Simulation summary

We ran r2SCAN on lithium lanthanum aluminum oxide (Li2LaAlO4) (I-42m, no. 121) and found that its average QTAIM atomic volume of Li is 3.0 Å³, its average QTAIM atomic volume of La is 18.2 Å³, its average QTAIM atomic volume of Al is 3.5 Å³ and its average QTAIM atomic volume of O is 15.5 Å³. We ran r2SCAN on Cr2 F2 O1 Se2 Sr2 (I4/mmm, no. 139) and found that its ab-plane hole mass is 0.83 m0. When the Nb-Mn-Fe compound NbMn4Fe (F-43m, no. 216) is calculated with r2SCAN, the formation energy is 0.13 eV per atom. When CaNiIn (Pnma) is calculated with r2SCAN, the partial DOS of Ca 3d states at EF per eV and Ca atom is 0.30, the partial DOS of Ni 3d states at EF per eV and Ni atom is 0.56, the partial DOS of In 5s states at EF per eV and In atom is 0.051 and the partial DOS of In 5p states at EF per eV and In atom is 0.58. When calcium indium telluride (CaIn6Te10) (C2, no. 5) is calculated with r2SCAN+rVV10, the computed direct band gap with SOC is 1.20 eV. When cobalt nickel arsenide (CoNiAs) (P4/nmm, no. 129) is calculated with r2SCAN, the 3d orbital population per Co atom (occupied states) is 7.9, the Co 3d-band center vs. EF (occupied states) is -1.99 eV, the 3d orbital population per Ni atom (occupied states) is 8.9, the Ni 3d-band center vs. EF (occupied states) is -2.36 eV, the 4s orbital population per As atom (occupied states) is 1.6 and the As 4s-band center vs. EF (occupied states) is -12.74 eV. When cesium telluride (Cs2Te5) (Cmcm, no. 63) is calculated with r2SCAN+rVV10, the average Cs Bader charge is 0.77 e and the average Te Bader charge is -0.31 e. We ran r2SCAN+rVV10 on Sr3Rh2Sb3 (Cmcm) and found that its electronic density of states N(EF) with SO coupling is 0.59 per eV per atom.